{"formula": "AlTi7N8", "sg": "Fm-3m, No. 225", "case": "dilute-limit Ni incorporation", "xc": "r2SCAN", "remark": "it replaces Al", "solution energy at the solubility limit [eV]": 0.41, "volume change [Å³ per solute atom]": 1.4, "magnetic moment of the solute atom [Bohr magnetons]": 1.5}
{"formula": "Mo(S0.1165Te0.8835)2", "sg": "P63/mmc, No. 194", "case": "disordered solid solution", "xc": "HSE06", "calculated band gap [eV]": 1.26}
{"formula": "AgCuAl2O4", "sg": "P-6m2, No. 187", "case": "Er replacing Ag", "xc": "r2SCAN with HSE06 band edges", "remark": "further charges may be stable; 4f levels left out", "trap level Et − Ev (2+/+) [eV]": 1.10, "trap depth Ec − Et (2+/+) [eV]": 1.24, "trap level Et − Ev (+/0) [eV]": 1.60, "donor ionization energy (+/0) [eV]": 0.74}
{"formula": "Pb2(HF2)(PF6)F2(111) slab", "sg": "P-1, No. 2", "case": "top layer 3 F, then PbF, from the bulk band edges", "xc": "HSE06", "E_vac − E_VBM [eV]": 9.05}
{"formula": "BaNiO2", "sg": "Cmcm, No. 63", "case": "Ba_i", "xc": "r2SCAN with HSE06 band edges", "remark": "further charges may be stable", "trap level Et − Ev (2+/+) [eV]": 1.52, "trap depth Ec − Et (2+/+) [eV]": 1.16}
{"formula": "lonsdaleite Si(10-10) slab", "case": "top layer Si, then Si", "xc": "r2SCAN", "isotropic surface stress f (tensile positive) [N/m]": -0.9}
{"formula": "Mg2TiO4", "sg": "P4122", "xc": "r2SCAN", "cell volume per atom [Å³ per atom]": 10.7}
{"formula": "Fe6Ge5", "sg": "C2/m", "case": "(110) surface, ending in 2 Ge over Fe and, on the other side, ending in FeGe over Ge", "xc": "r2SCAN", "surface energy γ̄ (mean of top and bottom surfaces) [J m⁻²]": 1.42, "mean direction-averaged surface stress (tensile positive) [N/m]": 2.1}